First-principles data

DFT (r2SCAN) predicts that the (1 0 1) surface of BeH2 (beryllium dihydride) (space group I-42d, no. 122) has a surface energy γ of 0.3 J/m2.
DFT (r2SCAN) predicts that the (1 0 1) surface of α-sodium tetrahydroaluminate has a surface energy γ of 0.2 J/m2.
r2SCAN+rVV10 predicts that the (2 1 0) surface of NaI (sodium iodide) (space group Fm-3m, no. 225) has a surface energy γ of 0.3 J/m2.
DFT (PBEsol) gives the (11-21) surface of LaCuCd (space group P-62m) (another cut) a surface energy γ of 1.1 J/m2.
DFT (r2SCAN) predicts that the (100) surface of Nd3InC (space group Pm-3m) has a surface energy γ of 0.9 J/m2.
DFT (PBEsol) predicts that the (20-21) surface of YAgCd (space group P-62m) has a surface energy γ of 1.1 J/m2.
DFT (r2SCAN) predicts that the (1 0 0) surface of cubic zinc monoselenide has a surface energy γ of 0.6 J/m2. When ZnSe (F-43m) is measured, the surface energy is 0.6 J/m² ((110) face, fracture energy, fracture experiments).
r2SCAN+rVV10 predicts that the (0 0 1) surface of Sr2CuO2Cl2 (SCOC) (space group I4/mmm, no. 139) has a surface energy γ of 0.3 J/m2.
DFT (r2SCAN) gives the (100) surface of Nb6SnSb (space group Pm-3) a surface energy γ of 2.1 J/m2.
DFT (r2SCAN) gives the (0001) surface of K1 La5 O18 Ti5 (space group R3, no. 146) a surface energy γ of 0.9 J/m2.
DFT (r2SCAN) gives the (2 1 3) surface of MgH2 (magnesium dihydride) (space group I41/amd, no. 141) a surface energy γ of 0.5 J/m2.
DFT (r2SCAN) gives the (1 0 2) surface of Cu2 Pr1 Si2 (space group I4/mmm, no. 139) a surface energy γ of 1.5 J/m2.
DFT (r2SCAN) predicts that the (0 1 0) surface of As1 C1 Ta3 (space group Cmcm, no. 63) has a surface energy γ of 1.6 J/m2.
DFT (PBEsol) gives the (3 1 2) surface of Bi1 Nb6 Sn1 (space group Pm-3, no. 200) a surface energy γ of 2.1 J/m2.
DFT (r2SCAN) gives the (111) surface of Sn4P3S (space group Pm-3m) a surface energy γ of 0.4 J/m2.